Simulation summary

HSE06 predicts that Cu3Au-type VIr$_{3}$ (311) (3.4 Å slab) has a work function of 4.62 eV.
PBEsol gives orthorhombic SrCuO$_{2}$ (100) (7.2 Å slab) (remark: doubtful) a work function of 2.12 eV.
BEEF-vdW predicts that Ni$_{6}$AuZn$_{5}$ (001) [P2/m] (12.5 Å slab) (remark: doubtful: the cells may differ in a second way, such as a distortion that only some of them made, so their differences needn't come from the stated change) has a work function of 4.81 eV.
HISS gives LaScGa$_{2}$ (110) [Fm$\bar{3}$m] (7.5 Å slab) a work function of 3.79 eV.
AM05 predicts that a film, in (100) orientation, of Sr$_{4}$Sb$_{2}$N (thickness: approx. 10 Å, indexing: ordered cell, substitution: As for outermost Sb) (remark: doubtful) has a work function of 2.40 eV.
PBEsol predicts that the (311) surface of fcc Ir [Fm-3m] (13.9 Å film) has a work function of 5.37 eV. As measured, Ir (Fm-3m) has a work function of 5.2 eV.
r2SCAN gives HfCrSi (010) [Pnma] (5.1 Å slab) (remark: doubtful) a work function of 3.99 eV.
r2SCAN predicts that the (010) surface of UMoC2 [Pnma] (7.9 Å film) has a work function of 3.34 eV.
r2SCAN gives Ag$_{2}$Cr$_{2}$SiS$_{6}$ (010) [C2/m] (5.1 Å slab) (remark: not the ground state) a work function of 4.99 eV.
HSE06 gives the (100) surface of PtPd4Ni4 [I4/mmm] (8.0 Å film) a work function of 4.26 eV.
PBEsol gives a film, in (110) orientation, of MgMnRhPt (thickness of about 9 Å, with substitution of the outermost Mg by Zn) a work function of 4.76 eV.
PBEsol predicts that the (110) surface of HfZr4N [P-1] (7.4 Å film) has a work function of 3.57 eV.
r2SCAN gives Ta$_{3}$Te$_{4}$ (0001) [P6$_{3}$/m] (5.3 Å slab) a work function of 4.47 eV.
PBEsol gives Ca$_{4}$Ga$_{2}$Al (10$\bar{1}$1) [R$\bar{3}$m] (13.1 Å slab) a work function of 2.99 eV.
optB88-vdW gives PdCo$_{2}$Ge$_{2}$ (101) [P4/mbm] (8.8 Å slab) (remark: doubtful) a work function of 4.56 eV.
PBEsol gives SrMg$_{3}$SnN$_{4}$ (010) [Cm] (5.2 Å slab) (remark: doubtful) a work function of 3.86 eV.
LDA gives a film, in (100) orientation, of Ni$_{2}$Si (thickness of about 8 Å, with substitution of the outermost Ni by Pd) a work function of 5.08 eV.
r2SCAN gives UGeTe (100) [I4/mmm] (4.1 Å slab) a work function of 4.80 eV.
HSEsol gives the (100) surface of CaZn3Al [I4mm] (4.2 Å film) a work function of 3.44 eV.
r2SCAN predicts that the (010) surface of Ni3Te2Se4 [C2/m] (5.5 Å film) has a work function of 5.03 eV.
PBEsol gives a film, in (100) orientation, of AgCu$_{4}$Al$_{2}$ (film thickness ~8 Å, plane indexed on the ordered lattice) a work function of 4.19 eV.
r2SCAN gives the (100) surface of BaMgCu [P4/nmm] (8.7 Å film) a work function of 2.80 eV.
r2SCAN predicts that a film, in (001) orientation, of VMo$_{11}$ (roughly 13 Å in thickness, corresponding to a {110} face of the cubic parent) has a work function of 4.59 eV.
HISS predicts that Rh$_{2}$AgZn$_{3}$ (110) [P4/mmm] (8.6 Å slab) has a work function of 4.57 eV.
LDA gives a 2D sheet of TiSe$_{2}$ [P6$_{3}$/mmc] (N = 3 layers) (remark: doubtful) a work function of 5.62 eV.
HSE06 gives TiTa$_{6}$Nb$_{2}$ (10$\bar{1}$0) [P$\bar{3}$m1] (8.0 Å slab) a work function of 3.83 eV.
r2SCAN+rVV10 predicts that NiCuAl$_{2}$ (110) [Fm$\bar{3}$m] (10.3 Å slab) has a work function of 4.80 eV.
HSE06 predicts that Pd$_{5}$Au (010) [Cmmm] (11.7 Å slab) has a work function of 5.09 eV.
r2SCAN+SOC predicts that Bi$_{2}$Pd (110) [Fm$\bar{3}$m] (9.5 Å slab) has a work function of 4.15 eV.
LDA+U predicts that YFeF$_{6}$ (110) [Fm$\bar{3}$m] (8.7 Å slab) has a work function of 6.90 eV.
r2SCAN predicts that the (001) surface of NbNiAs [Pnma] (3.6 Å film) has a work function of 3.90 eV.
PBEsol predicts that CoNi$_{3}$ (11$\bar{2}$0) [P$\bar{6}$m2] (3.7 Å slab) has a work function of 4.61 eV.